Simulation summary

- MgLa2Ge2 [P4/mbm], point defect Va(Mg)⁰, 30-atom simulation cell: HSE06 density of states within about 0.4 eV of the Fermi level 0.353 states/eV per atom
- HfZr4Zn [P4/mmm], (110)-oriented surface, slab thickness = 6.6 Å: r²SCAN calculated band gap 0.00 eV
- SrPdTe [I41md], (110)-oriented surface, slab thickness = 4.7 Å: r2SCAN+rVV10 surface energy 0.71 J/m2
- CuSi2P3 [Cm]: SOGGA bulk modulus 108 GPa